1. SrGa2Ge2O8 (P21/c), Ge on Ga's site, site 4e at 0.07 0.69 0.05, in the growth that favours it most: r2SCAN with HSE06 band edges formation energy with Fermi level in mid gap -0.81 eV
2. Ca₃SiO (No. 62), neutral Si vacancy, μ_Si at the Si-rich limit: r2SCAN formation energy 3.05 eV
3. rubidium tetracyanoplatinate (Rb₂Pt(CN)₄) (No. 74), substitutional Sr on the Rb site, 4e site (0, 0.25, 0.72), in equilibrium with the decomposition products of the host: r2SCAN with HSE06 band edges (remark: further charges may be stable) formation energy with Fermi level in mid gap 0.06 eV
4. SrAl₁.₅Ga₂.₅O₇ (No. 15), randomly substituted solid solution: r2SCAN volume 13.8 Å³/atom
5. SnAsSe₄ (No. 12): r2SCAN+rVV10 exfoliation energy 18.7 meV/Å², exfoliation energy 75 meV/atom, layer states at Fermi level 0.36 per eV per atom, layer work function 5.80 eV, layer thickness between outermost nuclei 3.14 Å
6. Zr3NbS8 (R-3m): r2SCAN+rVV10 formation energy -1.60 eV/atom
7. (111)-oriented half-Heusler YPdSb surface, Y termination above Pd, from the bulk band edges: r2SCAN ionization potential 3.02 eV
8. (011̄2)-oriented GaAl(BO₃)₂ surface (No. 148), a half layer of O termination above a half layer of B₂O₂, a half layer of O and GaAl, from the bulk band edges: HSE06 ionization potential 9.70 eV
9. Cu2O (Pn-3m), N on O's site, in the growth that favours it most: r2SCAN with HSE06 band edges formation energy with Fermi level in mid gap 2.20 eV
10. BaGe7P12 (R-3), (10-11) surface, ending in half a plane of Ba over Ge, from the bulk band edges: r2SCAN ionization potential 4.53 eV
11. Ti(SeO₃)₂ (No. 14): r2SCAN formation energy -1.63 eV/atom
12. NaVO₂F₂ (No. 4), Na vacancy: r2SCAN with HSE06 band edges unpaired electrons (charge 0) 1, unpaired electrons (charge -1) 0.00
13. (101̄1)-oriented 9R-barium manganite surface, BaO termination above Ba and, on the other side, Ba termination above O: r2SCAN+U mean surface energy 0.87 J/m², filled surface states above valence top 0.12 eV, empty surface states below conduction bottom 0.52 eV, mean tensile surface stress averaged over directions 0.7 N/m
14. (0001)-oriented Ca₂PtZn₆ surface (No. 164), 3 Zn termination above Ca: r2SCAN outer atoms move out from slab middle (Zn) 0.09 Å
15. Ba₅Sb₅As₂ (No. 12), neutral Sb vacancy, Wyckoff 4i, x = 0.06, y = 0, z = 0.31, antimony-rich growth: r2SCAN+rVV10 (remark: ends as As on Sb's site beside a vacancy of As) unrelaxed formation energy 0.61 eV
16. (0001)-oriented Sc₅Ge₃ surface (No. 193), Sc₃Ge₃ termination above 2 Sc: r2SCAN work function 4.16 eV
17. stannite Cu₂CdSnTe₄, Sn-on-Cu antisite, at the allowed chemical potentials that minimize its formation energy: r2SCAN+rVV10 with HSE06 band edges (remark: further charges may be stable) formation energy with Fermi level in mid gap 1.48 eV
18. (110)-oriented HgBeS₂ surface (No. 122), S termination above HgBe, from the bulk band edges: r2SCAN ionization potential 6.11 eV
19. Ag₆SiO₄(SeO₄) (No. 141), substitutional Cl on the O site, Wyckoff site 16h, x = 0, y = 0.06, z = 0.82, in equilibrium with the competing phases the compound would decompose into: r2SCAN with HSE06 band edges formation energy with Fermi level in mid gap 2.22 eV
20. monoclinic hafnium oxide, substitutional La on the Hf site complexed with substitutional Al on the Hf site: HSE06 metastable transition level above valence band (-1/-2) 1.56 eV, metastable transition level below conduction band (-1/-2) 4.13 eV
21. Ba₄Zr₃O₁₀ (No. 139), neutral Zr vacancy, Wyckoff position 4e at (0, 0, 0.14), Zr-rich limit: r2SCAN change of net moment 0.0 μB
22. (001)-oriented Bi₃TaO₇ surface (No. 20), O termination above O and BiTa, from the bulk band edges: HSE06 electron affinity 2.91 eV
23. wurtzite aluminum nitride (No. 186), substitutional Zr on the Al site complexed with substitutional Be on the Al site: HSE06 transition level above valence band (+1/0) 0.45 eV, transition level below conduction band (+1/0) 5.15 eV, transition level above valence band (0/-1) 5.02 eV, transition level below conduction band (0/-1) 0.58 eV
24. (110)-oriented Li₂EuGeS₄ surface (No. 121), a half layer of Li termination above S, from the bulk band edges: HSE06 ionization potential 4.87 eV